Simulation summary

Crystal, Symmetry, Theory, Result
BaAgAlSn2, I-4m2, DFT (r2SCAN), 5s orbital population per Sn atom (occupied states) 1.4; occupied Sn 5s band center relative to the Fermi level -7.94 eV; 5p orbital population per Sn atom (occupied states) 3.3; occupied Sn 5p band center relative to the Fermi level -2.92 eV
trigonal BiAlOsO₆, P312, DFT (r2SCAN), 6s orbital population per Bi atom (occupied states) 1.8; occupied Bi 6s band center relative to the Fermi level -9.21 eV; 6p orbital population per Bi atom (occupied states) 1.2; occupied Bi 6p band center relative to the Fermi level -5.15 eV; 3p orbital population per Al atom (occupied states) 0.6; occupied Al 3p band center relative to the Fermi level -5.46 eV
TiCu2Au2, C2/m, DFT (r2SCAN), 3d orbital population per Ti atom (occupied states) 3.0; occupied Ti 3d band center relative to the Fermi level -2.56 eV; 3d orbital population per Cu atom (occupied states) 9.7; occupied Cu 3d band center relative to the Fermi level -3.35 eV; 5d orbital population per Au atom (occupied states) 9.6; occupied Au 5d band center relative to the Fermi level -5.69 eV
monoclinic Ca₃Fe₂Cu₂As₄, P2/c, DFT (r2SCAN), 3d orbital population per Fe atom (occupied states) 6.6; occupied Fe 3d band center relative to the Fermi level -3.22 eV; 3d orbital population per Cu atom (occupied states) 9.8; occupied Cu 3d band center relative to the Fermi level -3.29 eV; 4s orbital population per As atom (occupied states) 1.7; occupied As 4s band center relative to the Fermi level -11.36 eV